Si-I, defect pair of a boron substitutional and a manganese interstitial, charge 0, spin 2, about Cs symmetry, nucleus: Mn with 1 B at 2.25 Å and 9 Si at 2.41 to 2.81 Å, part of the defect and with the most spin; r2SCAN on HSE06 geometries (remark: transition-metal guests' couplings missed their lab check; the orbital term is left out, and may be large); ⁵⁵Mn isotropic hyperfine coupling constant -60.4 MHz; A_aniso(⁵⁵Mn) (A∥ = A_iso + 2A_aniso) -10.4 MHz
InGaZnO4 (P2/m), manganese dopant on a gallium site, Ga and Zn ordered in rows, charge 0, spin 2, about Cs symmetry, nucleus: Mn with 5 O at 1.90 to 1.97 Å, part of the defect and with the most spin; PBEsol on HSE06 geometries (remark: transition-metal guests' couplings missed their lab check; the orbital term is left out, and may be large); ⁵⁵Mn isotropic hyperfine coupling constant -114 MHz; A_aniso(⁵⁵Mn) (A∥ = A_iso + 2A_aniso) -30.3 MHz